Cu₂CdGeSeS₃ [Cm, monoclinic] was studied in DFT-PBEsol, where its atomic volume equals 20.2 Å³/atom.
Within PBEsol+DMFT, neutral interstitial P (Pᵢ) in CrPO₄F [C2/c, monoclinic] (28-atom simulation cell) is found to have a long-time d-shell moment in the paramagnet (maximum over sites) of 3.931 Bohr magnetons and a highest instantaneous on-site magnetic moment of the d electrons of 3.977 Bohr magnetons.
Within vdW-DF-cx, a neutral Pd vacancy in Pt2PdZn4 [I4/mmm] (28-atom cell) is found to have an electronic density of states near the Fermi level (within about 0.4 eV) of 0.266 states/eV per atom.
Within DFT (LDA), Zr₈C₄O [P-4m2, tetragonal] is found to have an electronic density of states near the Fermi level (within about 0.4 eV) of 0.550 states/eV per atom.
TaAs2 [I4/mmm] was studied in DFT-PBEsol, where its elastic stiffness constant C13 equals 89.69 GPa, its elastic stiffness constant C33 equals 284.6 GPa, its elastic stiffness constant C44 equals 77.00 GPa, its isotropic Poisson ratio (VRH) equals 0.257, its polycrystalline longitudinal elastic wave velocity vl equals 5.007 km/s and its polycrystalline transverse sound velocity equals 2.862 km/s.
Within PET-OMAD-S (machine-learned potential), CaLaSe2 [I41/amd] is found to have a formation enthalpy of -1.93 eV per atom.
Al₂C [P-3m1, trigonal] was studied in DFT-r2SCAN, where its atomic volume equals 12.2 Å³/atom.
The (110) surface plane of VCrFeSi [F-43m, cubic] (4.0 Å thick film) was studied in SevenNet-0 (machine-learned potential), where its surface formation energy equals 2.40 J/m².